1. underdense amorphous InGaZnO4 of density 4.75 g/cm³, O atom (bonded to 1 In, 1 Ga and 2 Zn at 1.89 to 2.26 Å), defect-free, quenched sample 2: r2SCAN with semicore states (remark: such values missed their lab check; a learned potential made the glass) C_Q (e²qQ/h) of ¹⁷O -3.15 MHz